Calculated properties

Neutral V_Fe in FePtNi₆ (P4/mmm) (supercell size: 32 atoms) was studied in DFT-PBE, where its mean radial shift ⟨Δr⟩ of the defect's first neighbours (negative if inward) equals -0.022 Å and its maximum change in position of a host atom equals 0.034 Å. The (100) surface of NiCu5 (C2/m) (4.1 Å film) was studied in DFT-PBEsol, where its surface formation energy equals 1.71 J/m². Within DFT-PBEsol, Si₂Ge₃C₇ (Cm) (remark: doubtful: the cell and its end members may not have kept one structure) is found to have a mixing enthalpy with respect to Cm Si₅C₇ and Cm Ge₅C₇ of 27.07 meV per atom. A thin (001)-oriented layer of gallium nitride (thickness t ≈ 8 Å) was studied in HSE06@PBE, where its computed direct gap Eg,dir equals 2.900 eV. Within DFT-PBE, the (010) surface of InSe (Pnnm) (11.1 Å film) (remark: doubtful: it includes the strain energy of another functional's geometry) is found to have a surface formation energy of 0.41 J/m². Within DFT-r2SCAN, Zr2GeSiO8 (Imm2) is found to have a mean atomic volume of 10.7 Å³ per atom. Within DFT-PBEsol, Ga_Sn in cesium tin(IV) iodide double perovskite (1 out of 4) is found to have a substitution energy of 0.67 eV. Within WC, a thin (100)-oriented layer of MgPb (≈11-Å-thick layer, indices in the ordered crystal's lattice basis) is found to have a work function φ of 3.47 eV.